ZrTi7N4 [Amm2], neutral Ti vacancy (V_Ti) (site 2 of 4), 24-atom cell, from the pure elements / SevenNet-l3i5 (machine-learned potential) / defect formation enthalpy ΔH_f: 2.76 eV
In3AlO6 [R3], neutral In vacancy (V_In) (site 1 of 3), 40-atom cell, from the pure elements / optB88-vdW (remark: doubtful: it includes the strain energy of another functional's geometry) / defect formation enthalpy ΔH_f: 8.16 eV
SrCu2O3 [Cmmm], neutral interstitial Li (Li_i), 36-atom cell, from the pure elements / SevenNet-l3i5 (machine-learned potential) / defect formation enthalpy ΔH_f: -1.42 eV
HfO2 [P42/nmc], neutral Hf vacancy, 48-atom cell, O-rich / PBEsol (remark: doubtful) / defect formation enthalpy ΔH_f: 6.00 eV
Hg3STe2 [P3m1], neutral Te vacancy (site 1 of 2), 24-atom cell, from the pure elements / MACE-MPA-0 (machine-learned potential) / defect formation enthalpy ΔH_f: 1.44 eV
GeSi9 [I-4m2], neutral Ge-on-Si antisite defect (Ge_Si) (site 4 of 5), 50-atom cell, Ge-rich / MACE-MPA-0 (machine-learned potential) / defect formation enthalpy ΔH_f: 0.05 eV
TeSe5 [P1], neutral Te-on-Se antisite defect (Te_Se) (site 2 of 6), 36-atom cell, Te-rich / PBE+D3(BJ) / defect formation enthalpy ΔH_f: 0.09 eV
L12 YPt3, neutral Pt-on-Y antisite defect (Pt_Y), 32-atom cell, Pt-rich / PET-OMat-S (machine-learned potential) / defect formation enthalpy ΔH_f: 0.56 eV
In5GaAs5Sb [P3m1], neutral Ga vacancy, 48-atom cell, from the pure elements / PBE+D3(BJ) (remark: doubtful: it includes the strain energy of another functional's geometry) / defect formation enthalpy ΔH_f: 2.82 eV
CuGaSSe [Cc], neutral Se vacancy (V_Se), under +0.75% of biaxial strain in the (001) plane ({001} on the underlying tetragonal axes), 32-atom cell, from the pure elements / WC (remark: doubtful: it includes the strain energy of another functional's geometry) / defect formation enthalpy ΔH_f: 2.61 eV
Hf3S5Te, neutral Hf vacancy (V_Hf) (6-fold site) in a sheet, 27-atom cell, from the pure elements / PET-OMat-S (machine-learned potential) / defect formation enthalpy ΔH_f: 6.06 eV
Ba2ZrTiO6 [Fm-3m], neutral Ti vacancy (V_Ti), 40-atom cell, from the pure elements / PBE (remark: doubtful: it includes the strain energy of another functional's geometry) / defect formation enthalpy ΔH_f: 14.86 eV
Sb6SeTe8 [P1], neutral Te vacancy (site 5 of 8), 30-atom cell, from the pure elements / PBEsol+D3(BJ) (remark: doubtful: it includes the strain energy of another functional's geometry) / defect formation enthalpy ΔH_f: 1.81 eV
MoAl12 [Im-3], neutral Al interstitial, 26-atom cell, Mo-rich / LDA (remark: doubtful: it includes the strain energy of another functional's geometry) / defect formation enthalpy ΔH_f: 1.50 eV
Ga5Al3As8 [P3m1], neutral As-on-Ga antisite (site 2 of 5), 48-atom cell, from the pure elements / r2SCAN / defect formation enthalpy ΔH_f: 2.31 eV
ZrNbO4 [P-4m2], neutral Nb vacancy (V_Nb), 24-atom cell, from the pure elements / PET-MAD-S 1.6 (machine-learned potential) / defect formation enthalpy ΔH_f: 2.61 eV
Cd2AsP3 [C2], neutral P-on-Cd antisite defect (P_Cd), 24-atom cell, from the pure elements / r2SCAN / defect formation enthalpy ΔH_f: 2.58 eV
stishovite (SiO2), neutral Si vacancy (V_Si), 24-atom cell, Si-rich / PET-OMat-S (machine-learned potential) / defect formation enthalpy ΔH_f: 13.66 eV
Al2SeS [R3m], neutral Al vacancy (V_Al) (site 1 of 4), 32-atom cell, from the pure elements / r2SCAN+rVV10 (remark: doubtful: it includes the strain energy of another functional's geometry) / defect formation enthalpy ΔH_f: 2.91 eV
WSTe [P3m1], neutral Te self-interstitial (Te_i), 36-atom cell, from the pure elements / PBE (remark: doubtful: it includes the strain energy of another functional's geometry) / defect formation enthalpy ΔH_f: 3.36 eV
ThHf2O6 [P-31m], neutral Hf interstitial, 27-atom cell, from the pure elements / r2SCAN+D3(BJ)-ATM / defect formation enthalpy ΔH_f: 3.97 eV
HfSnSSe3 [P3m1], neutral interstitial O (O_i), 24-atom cell, from the pure elements / r2SCAN+rVV10 (remark: doubtful: it includes the strain energy of another functional's geometry) / defect formation enthalpy ΔH_f: -1.42 eV
Cu2O [Pn-3m], neutral Cu vacancy (V_Cu), 24-atom cell, Cu-rich / PET-OMat-S (machine-learned potential) / defect formation enthalpy ΔH_f: 0.35 eV
SiGe5N8 [Cc], neutral Ge vacancy (V_Ge) (site 3 of 5), 28-atom cell, from the pure elements / PET-OMat-S+D3(BJ) (machine-learned potential) / defect formation enthalpy ΔH_f: 9.19 eV
Cs2FCl [R-3m], neutral F vacancy, under -1.2% of biaxial strain in the (0001) plane (on the ordered crystal's own axes), 28-atom cell, from the pure elements / LDA (remark: doubtful: it includes the strain energy of another functional's geometry) / defect formation enthalpy ΔH_f: 6.12 eV
Ta3Al5 [P4/mmm], neutral Ta vacancy (V_Ta) (site 1 of 3), 32-atom cell, Ta-rich / LDA (remark: doubtful: it includes the strain energy of another functional's geometry) / defect formation enthalpy ΔH_f: 2.33 eV
GeSi4 [R3m], neutral Si self-interstitial (Si_i), 40-atom cell, Si-rich / PET-OMat-S (machine-learned potential) / defect formation enthalpy ΔH_f: 3.53 eV
GaBP2 [R3m], neutral interstitial Cu (Cu_i), under +1% of biaxial strain in the (0001) plane ({111} on the underlying cubic axes), 28-atom cell, from the pure elements / PBEsol (remark: doubtful: it includes the strain energy of another functional's geometry) / defect formation enthalpy ΔH_f: 1.88 eV
Al4TeSeS2, neutral Se vacancy (V_Se) in a sheet, 32-atom cell, from the pure elements / LAK (remark: doubtful: it includes the strain energy of another functional's geometry) / defect formation enthalpy ΔH_f: 3.74 eV
LiMnO2 [Fddd], neutral Li vacancy (V_Li), 32-atom cell, from the pure elements / PBEsol / defect formation enthalpy ΔH_f: 2.42 eV
zinc blende InSb [F-43m], neutral In-on-Sb antisite defect (In_Sb), 32-atom cell, Sb-rich / PBE+D3(BJ) (remark: doubtful) / defect formation enthalpy ΔH_f: 1.27 eV
GaAlN2 [P3m1], neutral Al vacancy (V_Al), 36-atom cell, from the pure elements / PBE+D3(BJ) (remark: doubtful: it includes the strain energy of another functional's geometry) / defect formation enthalpy ΔH_f: 9.43 eV